According to DFT (LDA), the potassium sodium titanium fluoride KNaTiF6 (F-43m) has a calculated max. energy gap near EF of 4.798 eV and a calculated E_gap (HOMO-LUMO) of 4.798 eV. At the PBE+D3 level, orthorhombic BaSi2 (Pnma) shows a calculated max. energy gap near EF of 0.801 eV and a calculated E_gap (HOMO-LUMO) of 0.801 eV. In experiments on BaSi2 (Pnma), the band gap is 1.3 eV. At the DFT (r2SCAN) level, Al replacing Zn in magnesium zinc oxide Mg3ZnO4 (Pm-3m) (1 of 4 replaced) shows a calculated max. energy gap near EF of 2.703 eV and a calculated E_gap (HOMO-LUMO) of 0.000 eV. At the DFT-PBEsol level, Ge replacing Al in AlInPAs (R3m) (1 of 7 replaced) shows a calculated max. energy gap near EF of 0.820 eV and a calculated E_gap (HOMO-LUMO) of 0.000 eV.